Crystal; Space group; Case; Method; Remark; Electron effective mass [electron masses]; experiment
hafnium platinum sulfide HfPtS4; No. 10; -; PBE+D3(BJ); -; 0.41; -
Zn3SeTe2; P3m1; -; rSCAN; -; 0.13; -
Sc2SeTe2; -; 2D sheet, +2.4% uniaxial strain in its plane, at right angles to a shortest lattice vector, other dimensions held; GLLB-SC; doubtful; 0.50; -
BaTiO3; Amm2; -; GLLB-SC; -; 1.01; BaTiO3 (phase not stated): electron mass = 10 m_e (smallest effective mass, slightly oxygen-deficient)
GeSi5N8; No. 6; -; vdW-DF-cx; doubtful; 0.54; -
cadmium mercury zinc sulfide Cd4HgZnS6; No. 8; at 3 GPa; DFT-LDA; -; 0.08; -
TiSi4C5; R3m; -; GFN1-xTB (tight binding); -; 1.73; -
MgGeTi2O6; R3; +3% biaxial strain in the (11-20) plane; GLLB-SC; doubtful; 2.21; -
Ge4SSeTe2; No. 10; -; DFT (PBE); doubtful: the gap is so narrow that the bands may be inverted; 0.11; -
tantalum niobium vanadium oxide TaNb2VO10; No. 6; +1.5% uniaxial strain along [100], other dimensions held; PBE+D3(BJ); doubtful; 1.49; -
Hf3GeO8; C2/m; -; PBE+rVV10L; -; 0.52; -
GaAlO3; R-3; +1.2% uniaxial strain along [0001]; DFT-LDA; -; 0.31; -
Sn2BiTaO6; Pmm2; -; rev-vdW-DF2; -; 0.60; -
SnGe3Se3Te; No. 6; +1.5% uniaxial strain along [010]; rev-vdW-DF2; -; 0.24; -
3R-MoSSe; R3m; +1% uniaxial strain along [11-20]; PBE+D3(BJ); doubtful; 0.61; -
magnesium aluminum nitride Mg3Al2N4; No. 15; -; DFT-LDA; -; 0.28; -